DFT results

| Formula | Symmetry | Functional | Result |
|---|---|---|---|
| tetragonal BeSO<sub>4</sub> | - | the study of doping limits (r2SCAN, against HSE06's band edges) | n-type pinning energy below the CBM 3.35 eV |
| Tl<sub>2</sub>BaTe<sub>2</sub> | R-3m | the study of doping limits (r2SCAN, against HSE06's band edges) | n-type pinning energy below the CBM 1.09 eV; p-type doping limit above the VBM -0.46 eV |
| tetragonal AgInS<sub>2</sub> | - | the study of doping limits (r2SCAN+rVV10, against HSE06's band edges) | n-type pinning energy below the CBM -0.08 eV; p-type doping limit above the VBM 0.09 eV; larger of the doping-limit offsets E<sub>C</sub> − E<sub>lim</sub>(n) and E<sub>lim</sub>(p) − E<sub>V</sub> 0.09 eV |
| Bi<sub>4</sub>SnTe<sub>7</sub> | P-3m1 | the study of doping limits (r2SCAN+rVV10, against HSE06's band edges) | n-type pinning energy below the CBM 0.232 eV; p-type doping limit above the VBM 0.13 eV |
| Na3SbTe3 | P213 | the study of doping limits (r2SCAN+rVV10, against HSE06's band edges) | n-type pinning energy below the CBM 0.56 eV; p-type doping limit above the VBM 0.43 eV; doping limit (lesser of n-type and p-type) 0.43 eV |
| Nd<sub>4</sub>N<sub>2</sub>S<sub>3</sub> | C2/m | the study of doping limits (r2SCAN, against HSE06's band edges) | n-type pinning energy below the CBM -0.92 eV; p-type doping limit above the VBM 0.76 eV; doping limit (lesser of n-type and p-type) -0.92 eV |
| InS | I4/mmm | the study of doping limits (r2SCAN, against HSE06's band edges) | n-type pinning energy below the CBM -0.28 eV; p-type doping limit above the VBM 0.17 eV |
| ScIn<sub>3</sub>S<sub>6</sub> | R3 | the study of doping limits (r2SCAN+rVV10, against HSE06's band edges) | n-type pinning energy below the CBM -0.11 eV; p-type doping limit above the VBM 0.77 eV; larger of the doping-limit offsets E<sub>C</sub> − E<sub>lim</sub>(n) and E<sub>lim</sub>(p) − E<sub>V</sub> 0.77 eV |
| orthorhombic ZnSiN<sub>2</sub> | - | the study of doping limits (r2SCAN, against HSE06's band edges) | n-type pinning energy below the CBM 0.75 eV; p-type doping limit above the VBM 1.45 eV; doping limit (lesser of n-type and p-type) 0.75 eV |
| Sr<sub>2</sub>GeSe<sub>4</sub> | Ama2 | the study of doping limits (r2SCAN, against HSE06's band edges) | n-type pinning energy below the CBM 0.81 eV |
| InSbS<sub>3</sub> | Cmc2<sub>1</sub> | the study of doping limits (r2SCAN+rVV10, against HSE06's band edges) | n-type pinning energy below the CBM 0.34 eV; p-type doping limit above the VBM -0.34 eV |
| CsPrZnTe<sub>3</sub> | Cmcm | the study of doping limits (r2SCAN, against HSE06's band edges) | n-type pinning energy below the CBM 0.29 eV; p-type doping limit above the VBM -0.31 eV |
| hexagonal Li<sub>2</sub>O<sub>2</sub> | P6<sub>3</sub>/mmc | the study of doping limits (r2SCAN, against HSE06's band edges) | n-type pinning energy below the CBM 2.24 eV; p-type doping limit above the VBM -0.69 eV |
| ordered CuIn<sub>0.5</sub>Al<sub>0.5</sub>S<sub>2</sub> | I-4 | the study of doping limits (r2SCAN, against HSE06's band edges) | n-type pinning energy below the CBM 0.48 eV; p-type doping limit above the VBM -0.09 eV |
| Sc2O2S | P63/mmc | the study of doping limits (r2SCAN, against HSE06's band edges) | n-type pinning energy below the CBM -0.51 eV; p-type doping limit above the VBM -0.02 eV |
| Ag<sub>2</sub>CdGeTe<sub>2</sub>Se<sub>2</sub> | C2 | the study of doping limits (r2SCAN, against HSE06's band edges) | n-type pinning energy below the CBM 0.06 eV; p-type doping limit above the VBM 0.21 eV |
| MgCN<sub>2</sub> | R-3m | the study of doping limits (r2SCAN+rVV10, against HSE06's band edges) | n-type pinning energy below the CBM 0.74 eV; p-type doping limit above the VBM 0.99 eV; larger of the doping-limit offsets E<sub>C</sub> − E<sub>lim</sub>(n) and E<sub>lim</sub>(p) − E<sub>V</sub> 0.99 eV |
| Mg3Ta2O8 | R-3m | the study of doping limits (r2SCAN, against HSE06's band edges) | n-type pinning energy below the CBM 0.57 eV; p-type doping limit above the VBM 2.56 eV |
| ordered In<sub>1.5</sub>Ga<sub>0.5</sub>O<sub>3</sub> | R-3 | the study of doping limits (r2SCAN, against HSE06's band edges) | n-type pinning energy below the CBM -1.77 eV; p-type doping limit above the VBM 1.10 eV; doping limit (lesser of n-type and p-type) -1.77 eV |
| BiCdS<sub>2</sub>Cl | Pnma | the study of doping limits (r2SCAN+rVV10, against HSE06's band edges) | n-type pinning energy below the CBM 0.62 eV; p-type doping limit above the VBM 0.95 eV |
| ZnGa2GeN4 | I-42m | the study of doping limits (r2SCAN+rVV10, against HSE06's band edges) | n-type pinning energy below the CBM 0.297 eV; p-type doping limit above the VBM 1.78 eV |
| SrCu2GeSe4 | Ama2 | the study of doping limits (r2SCAN, against HSE06's band edges) | n-type pinning energy below the CBM 0.87 eV; p-type doping limit above the VBM -0.03 eV |
| Ag2SiTe2Se | Cmc21 | the study of doping limits (r2SCAN, against HSE06's band edges) | n-type pinning energy below the CBM 0.58 eV; p-type doping limit above the VBM -0.10 eV |
| Bi<sub>2</sub>GeSe<sub>4</sub> | R3m | the study of doping limits (r2SCAN+rVV10, against HSE06's band edges) | n-type pinning energy below the CBM 0.41 eV; p-type doping limit above the VBM 0.38 eV |